Calculated properties

## cubic SnSi7 [P-43m], Ga_Si center (next to 3 Si and 1 Sn), 1 of 28 replaced
r²SCAN results
remark: doubtful: it includes the strain energy of another functional's geometry
substitutional energy: 0.31 eV

## monoclinic Ti4N4SO [Cm], Si_N center (site 1 of 2), 1 of 12 replaced
GGA-PBE results
substitutional energy: 1.88 eV

## monoclinic HfTi2N3 [P2/m], O_N center (site 4 of 4), 1 of 12 replaced
GGA-PBE results
substitutional energy: -1.46 eV

## orthorhombic InBr (indium(I) bromide) [Cmcm], Te_Br center, 1 of 12 replaced
rev-vdW-DF2 results
substitutional energy: 1.89 eV

## trigonal InGaSe2 [P3m1], Al_Ga center (site 2 of 2), 1 of 8 replaced
PBEsol+D3(BJ) results
remark: doubtful: it includes the strain energy of another functional's geometry
substitutional energy: -0.23 eV

## rhombohedral TaW2N3 [R32], Bi_Ta center, +2% (0001) epitaxial strain, dopant fraction 1/4
revPBE results
remark: doubtful: it includes the strain energy of another functional's geometry
substitutional energy: 6.45 eV

## B20 nickel monosilicide, Ir_Ni center, 1 of 16 replaced
optB88-vdW results
remark: doubtful: it includes the strain energy of another functional's geometry
substitutional energy: -0.43 eV

## SnGe2Si2 [Cm], As substituting for Si (site 3 of 4), 1 in 12
r²SCAN results
remark: doubtful
substitutional energy: 0.15 eV